| compound | space group | case | theory | result | expt. |
|---|---|---|---|---|---|
| Tl3OCl | P6_3/mmc, #194 | - | HSE06 | computed band gap 2.14 eV | - |
| HfTiH3 | Cmme | element: H | PET-OMat, harmonic (on a structure that the potential relaxed and DFT didn't) | lowest optical phonon at Γ (negative if imaginary) by a learned potential 106 cm⁻¹; highest phonon at Γ without the LO shift by a learned potential 1406 cm⁻¹; lowest phonon among the waves that double the cell (negative if imaginary) by a learned potential 69 cm⁻¹; most imaginary phonon (negative, or 0 if there is none) by a learned potential 0 cm⁻¹; top of the phonon spectrum by a learned potential 1406 cm⁻¹; mean phonon frequency by a learned potential 804 cm⁻¹ | - |
| γ′-GaSe | - | - | HSE06 | formation energy -0.69 eV per atom | GaSe (phase not stated): formation enthalpy -161.2 kJ/mol, or -0.8354 eV/atom |
| Rb2Pd3S4 | Fddd | - | perturbation theory (r2SCAN) | electronic permittivity, as AMSET was given it 6.0 | - |